Simulation summary

Formula, Symmetry, System, Method, Remark, Result
Ga1 Mg2 N4 P1, I-4, -, QSGW with the vertex, -, band gap by QSGW with the vertex 5.80 eV; least direct gap by QSGW with the vertex 6.54 eV
TbPdSb2, P4/nmm, interstitial H, r²SCAN, 4f moments left out, binding energy of one added H atom -0.64 eV; volume that one added H atom takes up 3.0 Å³; change of the cell's net moment with one H atom added 0.00 μB